Calculated properties

| crystal | space group | theory | electric field gradient V$_{zz}$ at Sn [×10²¹ V/m²] | quadrupole asymmetry parameter for tin | electric field gradient V$_{zz}$ at Sb [×10²¹ V/m²] | quadrupole asymmetry parameter for antimony | Sb quadrupolar coupling constant C$_Q$ (absolute value) [MHz] | frequency of the uppermost Sb NQR line [MHz] |
|---|---|---|---|---|---|---|---|---|
| Ni$_2$SbSnTi$_2$ | R3m | DFT (r2SCAN) | 0.62 | 0.00 | -0.76 | 0.00 | 9.98 | 2.99 |